Simulation summary

Compound; Case; Method; Remark; Result
amorphous HfO2 with 6.7 OH per nm²; "surface O atom (bonded to 2 Hf, and to Hf of the adsorbate; 0.9 Å below the adsorbate-free surface's top heavy atom) beside reacted HfCp(NMe2)3 (split into C9H17HfN2 (on O) and C2H7N (with H from the slab, with no bond to the surface)), coverage 0.84 per nm²"; r²SCAN on r²SCAN+rVV10 geometries; "one small patch, and a learned potential made the glass; other products may be lower"; "ground-state q_Bader(O) -1.32 e; final-state Bader charge of O, including the core-hole charge -0.80 e"
α-cristobalite SiO2(101) with 4.9 Q³ silanols/nm²; "O atom (in a molecule with no bond to the surface; bonded to H and C; donating an H bond to O) of intact adsorbed EtCOOH, adsorbate coverage of 0.61 per nm²"; r²SCAN on r²SCAN+rVV10 geometries; -; "ground-state q_Bader(O) -1.26 e; final-state Bader charge of O, including the core-hole charge -0.74 e; extra electrons in the adsorbate's Bader volumes with the core hole relative to the ground state (overestimate of charge transfer) 0.11"
hydroxylated rutile SnO2(110), with 4.7 terminal OH and 4.7 bridging OH per nm²; "surface O atom (bonded to Sn, and to Mo of the adsorbate; 0.1 Å above the adsorbate-free surface's top heavy atom) beside the adsorbed product of the step O-H* + MoO2Cl2 → O-MoO2Cl* + HCl, coverage 0.78 per nm²"; r²SCAN on r²SCAN+rVV10 geometries; the product may have lower forms; "ground-state q_Bader(O) -1.11 e; final-state Bader charge of O, including the core-hole charge -0.70 e"
bare RuAl(110) surface; "O atom (in C10H9Co2O4; bonded to C, and to Ru of the surface) of reacted dicobalt hexacarbonyl tert-butylacetylene (split into C10H9Co2O4 (on Al and Ru), 2 × CO (on Ru) and H (on Ru)), adsorbate coverage of 1.00 per nm²"; r²SCAN on r²SCAN+rVV10 geometries; other products may be lower; "ground-state q_Bader(O) -1.12 e; final-state Bader charge of O, including the core-hole charge -0.76 e; extra electrons in the adsorbate's Bader volumes with the core hole relative to the ground state (overestimate of charge transfer) 0.91"